Calculated properties

With optB86b-vdW on r2SCAN geometries, we obtain for dissolved Pt in VN [P-6m2] (rich limits set by the pure elements or spontaneous vacancies, ignoring other compounds) (remark: the same calculation in r2SCAN missed its lab check; this route is in doubt) an equilibrium activation energy Q for diffusion via V vacancies in the V-rich limit, measured from its lowest-energy site of 6.82 eV and an equilibrium activation energy Q for diffusion via V vacancies in the N-rich limit, measured from its lowest-energy site of 4.08 eV. Calculations on dissolved Rh in V2N [P-31m] (rich limits set by the pure elements or spontaneous vacancies, ignoring other compounds) with PBEsol on r2SCAN geometries (remark: the same calculation in r2SCAN missed its lab check) yield an equilibrium activation energy Q for diffusion via V vacancies in the V-rich limit, measured from its lowest-energy site of 5.37 eV and an equilibrium activation energy Q for diffusion via V vacancies in the N-rich limit, measured from its lowest-energy site of 3.69 eV.